Compound & Symmetry & Case & Method & Remark & Result & expt. \\
\hline
ordered CdSe$_{0.5}$Te$_{0.5}$ & R3m, no. 160 & +1.5% isotropic strain within the (0001) plane & PBEsol & - & strain normal to the (0001) plane -1.288 % & - \\
Ba1 Ca1 O6 Ti2 & Fm-3m, no. 225 & +0.75% isotropic strain within the (111) plane & vdW-DF-cx & - & theoretical smallest direct gap 1.752 eV & - \\
ZrSiO4 & F-43m & - & PBEsol & - & lowest optical phonon at the zone centre (negative if imaginary) 48.98 cm⁻¹; mean electronic relative permittivity 2.317; long-wavelength refractive index (mean over directions) 1.522; birefringence (extraordinary less ordinary index) 0.000 & ZrSiO4 (phase not stated): electronic permittivity = 3.8 (refractive index squared), refractive index = 1.94; ZrSiO4 (zircon, I41/amd): size of the birefringence = 0.055 (at 589 nm) \\
Hf1 Pt1 S4 & P2/m, no. 10 & - & PBE+D3(BJ) & - & formation energy -0.99 eV/atom & - \\
Br1 Mg1 Nb1 P1 & Pmm2, no. 25 & in the unit cell of MgVPBr & PBEsol & - & mean distance to the nearest neighbour 2.436 Å; mean distance from the Nb site to its 4 nearest neighbours 2.513 Å & - \\
Al1 La2 Lu1 O6 & Pm, no. 6 & - & SevenNet-0 (machine-learned potential) & without LO-TO splitting & highest zone-center phonon 697 cm-1 & - \\
zinc-blende beryllium selenide & - & under uniaxial strain of +1% in the [110] direction & PBEsol & - & density 4.293 g/cm³; mean distance to the nearest neighbour 2.224 Å; shortest distance from Be to its first shell of neighbours 2.224 Å; longest distance from Be to its first shell of neighbours 2.232 Å; mean transverse strain -0.213 % & unstrained BeSe (zincblende, F-43m): density = 4.32 g/cm³ (calculated (X-ray) density) \\
ordered Ta$_{0.5}$Nb$_{0.5}$P & P4/mmm, no. 123 & - & PET-OMat-S (machine-learned potential) & - & volume 16.3 Å³/atom & - \\